Calculated properties

At the rigid-ion Morse (force field) level, rhombohedral Sc2ZnSiO6 (R3, rhombohedral) shows a min. optical phonon freq. at Γ (imag. as negative) of 147.1 1/cm. According to PET-OMat-S (machine-learned potential), tetragonal Cs2MgSnTe4 (I-42m, tetragonal) has a min. optical phonon freq. at Γ (imag. as negative) of 35.94 1/cm. At the r2SCAN+D3(BJ) level, tetragonal ZrTiPt2Si2 (P-4m2, tetragonal) (under biaxial strain of -2.4% in the (100) plane, other dimensions fixed) shows a min. optical phonon freq. at Γ (imag. as negative) of 110.6 1/cm, a mean high-frequency relative permittivity of 15.36 and a direction-averaged n(0) of 3.919. At the MACE-MPA-0 (machine-learned potential) level, tetragonal Rh5Ni (P4/mmm, tetragonal) (ε_[001] = -2%, uniaxial) shows a min. optical phonon freq. at Γ (imag. as negative) of 98.48 1/cm. According to Stillinger-Weber (force field), orthorhombic Cd4SSe3 (Pmn21, orthorhombic) (at 1.5 GPa) has a min. optical phonon freq. at Γ (imag. as negative) of 77.31 1/cm. At the rev-vdW-DF2 level, TaVGa2 (Amm2) shows a min. optical phonon freq. at Γ (imag. as negative) of 57.90 1/cm. At the HSE06 level, AlBNSb (Pmm2) shows a min. optical phonon freq. at Γ (imag. as negative) of 137.1 1/cm. According to PET-OMat-S (machine-learned potential), orthorhombic Ni5Sn (Cmmm, orthorhombic) has a min. optical phonon freq. at Γ (imag. as negative) of 132.3 1/cm. At the PBEsol level, hexagonal AgAlB4 (P6/mmm, hexagonal) shows a min. optical phonon freq. at Γ (imag. as negative) of -73.14 1/cm. According to PET-OMAD-S (machine-learned potential), tetragonal Mg3Pt2Au (P4/mmm, tetragonal) (under biaxial strain of +1.5% in the (110) plane) has a min. optical phonon freq. at Γ (imag. as negative) of 54.34 1/cm. According to PBEsol+D3(BJ), GaAl3AsSb3 (P3m1) (+2.4% uniaxial strain along [0001], other dimensions held) has a min. optical phonon freq. at Γ (imag. as negative) of 40.11 1/cm. At the r2SCAN level, Au4Co3 (I4/mmm) (remark: doubtful: it relaxed to a cell whose proportions differ from the given one's by over 8%) shows a min. optical phonon freq. at Γ (imag. as negative) of 40.65 1/cm. At the PBEsol level, rhombohedral Ag2CaPbCl6 (R3, rhombohedral) shows a min. optical phonon freq. at Γ (imag. as negative) of 40.73 1/cm, a mean high-frequency relative permittivity of 4.046, a direction-averaged n(0) of 2.011 and an optical birefringence (extraordinary minus ordinary) of -0.019. According to PBEsol, tetragonal Ta2Pd (I4/mmm, tetragonal) has a min. optical phonon freq. at Γ (imag. as negative) of 95.40 1/cm. According to PBEsol, Al7P2As3Bi2 (R3m) has a min. optical phonon freq. at Γ (imag. as negative) of 24.87 1/cm. According to r2SCAN, rhombohedral InAlN2 (R-3m, rhombohedral) (under biaxial strain of +1.2% in the (0001) plane) has a min. optical phonon freq. at Γ (imag. as negative) of 185.2 1/cm. At the PBEsol level, Mg2Sc2MoWO8 (C2/m) (+1.5% uniaxial strain along [010], other dimensions held) (remark: not the ground state) shows a min. optical phonon freq. at Γ (imag. as negative) of -353.3 1/cm. At the HSE06 level, tetragonal LuIrSi3 (I4mm, tetragonal) shows a min. optical phonon freq. at Γ (imag. as negative) of 86.13 1/cm. At the r2SCAN level, tetragonal Sc5Ni3 (P4/mmm, tetragonal) shows a min. optical phonon freq. at Γ (imag. as negative) of 58.58 1/cm. At the PET-OMat-S (machine-learned potential) level, cubic HfV2 (at the lattice parameters of TaV2) shows a min. optical phonon freq. at Γ (imag. as negative) of 136.3 1/cm. At the MEAM (force field) level, tetragonal VPd7 (I4/mmm, tetragonal) shows a min. optical phonon freq. at Γ (imag. as negative) of 101.0 1/cm. According to PET-OMAD-S+D3(BJ) (machine-learned potential), tetragonal H4NBr (uniaxial strain ∥ [100]: +1.5%, transverse dimensions constant) has a min. optical phonon freq. at Γ (imag. as negative) of 65.83 1/cm. At the PBEsol level, tetragonal Ba2CrVSO5 (I4mm, tetragonal) (remark: not the ground state) shows a min. optical phonon freq. at Γ (imag. as negative) of -179.8 1/cm. At the PBEsol level, tetragonal CaPtAl3 (I4mm, tetragonal) shows a min. optical phonon freq. at Γ (imag. as negative) of 110.3 1/cm, a phonon resistivity ρph perpendicular to c at T = 300 K of 12.61 μΩ cm, a c-axis ρe-ph at 300 K of 12.37 μΩ cm, an electron-phonon coupling strength λ of 0.376 and an electron mean free path λ (300 K) of 9.846 nm.